Computed values

At the LDA+U level, a neutral U vacancy in Ba2UZnO6 in Fm-3m (40-atom cell) (remark: doubtful: the moment doesn't fit the electron count, so bands are partly filled on this k-mesh) shows a total spin magnetic moment of the cell of 0.670 μB and a largest on-site spin moment of 0.044 μB.
According to r²SCAN, monoclinic Au4InSb3 in Cm, No. 8 has a density of states within about 0.4 eV of the Fermi energy of 0.381 states/eV per atom.
According to PBEsol, Al substituting for Ge in Mn3GeC in R-3m (1 in 7) has a substitution energy of -0.6 eV.
At the PBEsol level, the (11-20) face of hexagonal lithium borocarbide in P6_3/mmc, No. 194 (d_slab = 6.9 Å) shows an ionization energy of 4.5 eV.
According to OFR2, BaMgAuAg in R3m has a density of states within about 0.2 eV of the Fermi energy of 0.520 states/eV per atom and an average Fermi velocity of 5.960 10⁵ m/s.
At the EV93 level, a neutral oxygen vacancy defect in tetragonal ZnMnAsO in P4mm, No. 99 (supercell of 32 atoms) (remark: doubtful) shows a density of states within about 0.4 eV of the Fermi energy of 0.327 states/eV per atom.
At the HSE06 level, orthorhombic Cd3S2Te in Fdd2, No. 43 shows a calculated maximum bandgap in the neighbourhood of the Fermi energy of 1.641 eV and a calculated occupied-unoccupied gap of 1.641 eV.
At the AM05 level, tetragonal K2TlVSe4 in I-42m, No. 121 (remark: doubtful: it includes the strain energy of another functional's geometry) shows a ΔHf of -0.9 eV per atom.
According to r2SCAN+rVV10, the (110) surface of Nb2WMo in P4/mmm (9.0 Å film) has a density of states within about 0.2 eV of the Fermi energy of 0.854 states/eV per atom.
According to PET-OMat-S (machine-learned potential), Cu2CoGeO5 in C2/m has a θD from elastic constants of 383.4 K.
At the MS0 level, the (101) face of tetragonal PrFe2Si2 in I4/mmm, No. 139 (d_slab = 7.3 Å) (remark: doubtful) shows a work function Φ of 4.5 eV.
At the r2SCAN+D3(BJ)-ATM+SOC level, tetragonal Hf5PtZn4 in P4/mmm, No. 123 shows a density of states within about 0.2 eV of the Fermi energy of 0.495 states/eV per atom.